AlGe2TaO6 (space group No. 225), at p = 7.5 GPa; DFT-LDA; CBM effective mass: 0.27 m₀
intermetallic YVAl6 (space group No. 63), 100% unlike-species pairs, Amm2 ordering; DFT (PBE) (remark: doubtful: it includes the strain energy of another functional's geometry); ΔEf: -0.21 eV per atom
CoCuAl2 (space group P3m1); EAM (force field) (remark: doubtful: it relaxed to a cell whose proportions differ from the given one's by over 8%); GH: 33.91 GPa; VRH-averaged elastic modulus E: 90.28 GPa; second-order elastic constant C11: 131.2 GPa; second-order elastic constant C12: 72.78 GPa; second-order elastic constant C13: 58.99 GPa; second-order elastic constant C33: 158.3 GPa
Cd4SSeTe2 (space group Pm), +1.5% biaxial strain in the (001) plane; PET-OMat-S (machine-learned potential); V/N: 32.5 A^3/atom
GeSc2TiO6 (space group R3); DFT (PBE) (remark: doubtful); CBM effective mass: 2.51 m₀
In3AlGaAs5 (space group Cm), -1% uniaxial strain along [010]; DFT (PBEsol); a-axis lattice constant: 21.72 Å; lattice parameter b: 4.140 Å; cell parameter along the c axis: 5.949 Å; density: 5.265 g/cm^3; mean nearest-neighbor separation: 2.506 Å; minimum first-shell coordination distance d_min of Al: 2.453 Å
ordered Cd0.5Zn0.5S (space group No. 115), biaxially strained by +2.25% in the (001) plane, cell otherwise fixed; DFT (PBEsol); mean nearest-neighbor separation: 2.420 Å; minimum first-shell coordination distance d_min of Cd: 2.544 Å; maximum first-shell bond length around cadmium: 2.544 Å
MnSnCl6 (manganese tin chloride) (space group No. 146), biaxial ε∥ = +1%, (0001) plane; DFT-LDA; total magnetic moment per atom: 0.62 Bohr magnetons per atom
lanthanum hexaboride (space group No. 221), at p = 2 GPa; r2SCAN meta-GGA; a-axis lattice constant: 4.137 Å; density: 4.778 g/cm^3; mean nearest-neighbor separation: 1.851 Å; minimum first-shell coordination distance d_min of B: 1.653 Å; maximum first-shell bond length around boron: 1.757 Å; volumetric strain: -1.086 % [experiment: LaB6 (Pm-3m) at ambient pressure: density = 4.73 g/cm³; LaB6 (cubic, CsCl type, Pm-3m) at ambient pressure: a = 4.153 Å]
BaCaZr2O6 (barium calcium zirconium oxide) (space group No. 123), using the BaSrZr2O6 cell parameters; LAK; CBM effective mass: 0.55 m₀
AgTe2Se (space group I4/mmm), -4.5% uniaxial strain along [001]; DFT (PBEsol); average band velocity magnitude at EF: 7.270 10⁵ m/s; uniaxial stress (tension positive): -4.303 GPa
EuSrHfZrO6 (space group No. 216), at p = 2 GPa; MACE-MPA-0+D3(BJ) (machine-learned potential); V/N: 14.1 A^3/atom
Sr2MoVO6 (strontium molybdenum vanadium oxide) (space group No. 123); DFT (PBE); DOS within ~0.2 eV of EF: 0.347 states/eV per atom
BiScO3 (space group P3m1); r2SCAN meta-GGA; ΔEf: -2.39 eV per atom
PdNi3Pt2Si2 (space group Pm); DFT (PBEsol); DOS within ~0.2 eV of EF: 0.502 states/eV per atom
B2PN (space group No. 115), biaxially strained by -2.4% in the (001) plane, cell otherwise fixed; HSE06 hybrid DFT; calculated VBM–CBM gap: 1.34 eV